compound & system & method & remark & net GPC (Ir, 100 °C) [atoms/nm²] & net GPC (Si, 100 °C) [atoms/nm²] & net GPC (Ir, 200 °C) [atoms/nm²] & net GPC (Si, 200 °C) [atoms/nm²] \\
\hline
thermal ALD of IrSi on Si-terminated IrSi(011) (b < a < c setting) using Ir(CH$_2$CHCH$_2$)$_3$ followed by SiH$_2$Cl$_2$ & doses: 10 Pa for 2 s then 100 Pa for 10 s, with 5 s purges & a mean-field microkinetic model on r2SCAN+rVV10//rev-vdW-DF2 (worse than guessing on published processes) & this model missed its lab check; growth from the precursor alone may be false; the model has no sink for the precursor's carbon, so any that stays limits growth; no growth of IrSi, with solid C favoured; that may be false, as this functional puts deposition too far uphill & 0.00 & 0.00 & 0.00 & 0.00 \\